Simulation summary

SevenNet-0 (machine-learned potential) predicts that Gd substituting for Ti in gamma-TiAl (space group P4/mmm) (1 in 16) has a substitutional energy of 0.8 eV. HSE06 hybrid DFT predicts that the B₂CS (110) surface (space group #122) (slab thickness = 10.2 Å) has an E_vac − E_VBM of 5.6 eV. WC predicts that a (110)-oriented film of RuPdGa₂ (thickness t ≈ 9 Å) has a computed VBM–CBM gap of 0.0 eV. DFT (PBEsol) predicts that the CoNiTe₄ (010) surface (space group #12) (slab thickness = 3.8 Å) has a density of states N(E) averaged over approximately EF ± 0.2 eV of 0.803 states/eV per atom. N12-SX predicts that the CdZnS₂ (110) surface (space group #31) (slab thickness = 6.8 Å) has an electron affinity (EA) of 3.4 eV. r2SCAN+rVV10 gives the Ni₅O₈ (100) surface (space group #12) (slab thickness = 4.5 Å) (remark: not the ground state) an E_vac − E_VBM of 6.0 eV. r2SCAN meta-GGA predicts that the TiNiSi-type MnCoGe (010) surface (slab thickness = 3.7 Å) has a surface energy σ of 1.6 J m⁻². DFT (PBEsol) gives Fe replacing Co (site 3 of 5) in Ir₂Rh₃Co₅ (space group #156) (20% Fe-doped) a density of states N(E) averaged over approximately EF ± 0.4 eV of 1.292 states/eV per atom, a spin polarisation of the electronic states near the Fermi level of -8.34 %, a net magnetic moment of the simulation cell (spin only) of 9.303 Bohr magnetons and a highest spin moment of any atom of 2.538 Bohr magnetons. r2SCAN meta-GGA gives HfFeIr₂Co₂Ga₂ (space group #115) a density of states N(E) averaged over approximately EF ± 0.4 eV of 0.457 states/eV per atom, a spin polarisation of the electronic states near the Fermi level of 4.42 % and a highest spin moment of any atom of 3.047 Bohr magnetons. DFT (PBEsol) predicts that the Sc₆As₂S (010) surface (space group #12) (slab thickness = 3.7 Å) has a work function Φ of 2.9 eV. DFT (PBEsol) predicts that the (010) surface of Sr2SbSnP (space group P21/m) (13.2 Å film) has a computed VBM–CBM gap of 0.4 eV. r2SCAN meta-GGA gives a neutral B monovacancy in Nb₃Ru₅B₂ (space group #127) (supercell size: 40 atoms) a density of states N(E) averaged over approximately EF ± 0.4 eV of 0.322 states/eV per atom.